tetragonal LaAgAu2 (I4/mmm, No. 139)
functional: r²SCAN+SOC
N(E) within ~0.2 eV of E_F: 0.420 states/eV per atom
mean carrier speed at the Fermi energy: 6.059 10⁵ m/s

B2 MgLa
functional: DFT-LDA
N(E) within ~0.2 eV of E_F: 0.972 states/eV per atom
mean carrier speed at the Fermi energy: 3.962 10⁵ m/s

orthorhombic Cu3Al (Pmm2, No. 25)
functional: revTPSS
N(E) within ~0.2 eV of E_F: 0.278 states/eV per atom
mean carrier speed at the Fermi energy: 9.204 10⁵ m/s

orthorhombic SnPbGe2 (Pmc2_1, No. 26), ε_biax = -1.6% in the (001) plane
functional: AM05+SOC
N(E) within ~0.2 eV of E_F: 0.100 states/eV per atom

rhombohedral In3AlBi4 (R3m, No. 160), with the lattice vectors of In3AlSb4
functional: HSE06 hybrid DFT
N(E) within ~0.2 eV of E_F: 0.025 states/eV per atom

orthorhombic Si3CSn2 (Imm2, No. 44), ε_biax = -0.75% in the (100) plane
functional: r2SCAN meta-GGA
N(E) within ~0.2 eV of E_F: 0.104 states/eV per atom
strain-induced change in total energy: 1.250 meV per atom
average in-plane normal stress (+ tensile, − compressive): -1.421 GPa

tetragonal Sc2ZrIn (P4/mmm, No. 123), ε_biax = -2% in the (001) plane
functional: DFT-LDA
N(E) within ~0.2 eV of E_F: 1.010 states/eV per atom
mean carrier speed at the Fermi energy: 2.507 10⁵ m/s
average in-plane normal stress (+ tensile, − compressive): -1.413 GPa

tetragonal SrRhSi6 (P4/mmm, No. 123)
functional: HSE06 hybrid DFT
N(E) within ~0.2 eV of E_F: 0.147 states/eV per atom

rhombohedral CaIrCuZn (R3m, No. 160)
functional: r2SCAN meta-GGA
N(E) within ~0.2 eV of E_F: 0.412 states/eV per atom
mean carrier speed at the Fermi energy: 5.490 10⁵ m/s
G_VRH: 31.13 GPa
Young's modulus (Voigt–Reuss–Hill average): 81.71 GPa
single-crystal elastic constant C11: 183.1 GPa
single-crystal elastic constant C12: 86.73 GPa

rhombohedral Ti2Ru3Ni (R-3m, No. 166)
functional: HSE06 hybrid DFT
N(E) within ~0.2 eV of E_F: 0.800 states/eV per atom

tetragonal Ni2ScGe2 (I4/mmm, No. 139)
functional: AM05
N(E) within ~0.2 eV of E_F: 0.778 states/eV per atom

Zn2LaInSi (I4mm), on the lattice of Mg2LaInSi
functional: r2SCAN meta-GGA
N(E) within ~0.2 eV of E_F: 0.565 states/eV per atom
polarization-averaged intraband plasma energy: 4.018 eV
Drude ħω_p (ab-plane component): 3.823 eV
c-axis Drude plasma frequency: 4.383 eV
direction-averaged ρλ: 16.86 10⁻¹⁶ Ω m²
ρ_0λ within the basal plane: 19.30 10⁻¹⁶ Ω m²